Ga-doped ZnO (P63mc, 2.78% of Zn sites substituted, 1.2×10²¹ cm⁻³), neutral dopants on a regular lattice, r2SCAN cell of the dopant-free crystal, SOC off by r²SCAN (remark: not checked against measurements) => Fermi level above the conduction band edge (undoped host with as many electrons in jellium) 1.222 eV
β-Si3N4, nitrogen vacancies, +1 charged defects on the threefold-axis N site (2c), phonon scattering by free carriers not included, mean over crystal directions by r2SCAN + T-matrix and Boltzmann transport (remark: this method missed its lab check on dopants that give free carriers; the defect's scattering is probably a little low; this method makes the pure crystal's conductivity far too high; a defect's relative effect may be much too large; a lower structure may have been missed; this charge state may not be the stable one) => threshold defect concentration (lowering the lattice thermal conductivity at 300 K by 10%) 6.5e+18 cm⁻³, threshold defect concentration (lowering the lattice thermal conductivity at 300 K by 50%) 1.1e+20 cm⁻³
CH2CHCHCH2 adsorbate on Rh(111) by r2SCAN+rVV10//rev-vdW-DF2 (remark: the same calculation in rev-vdW-DF2 missed its lab check; the slab's lower magnetic state isn't used) => adsorption energy (negative if bound) -2.73 eV, formation energy (against CH4(g) and H2(g)) 2.62 eV
tBuNH2 adsorbed on hydroxylated α-Al2O3(0001), with 15.3 bridging OH per nm², molecularly adsorbed at 0.73 per nm² by r2SCAN+rVV10 => shortest hydrogen bond (N-H···O, from the adsorbate's H to the acceptor) 1.97 Å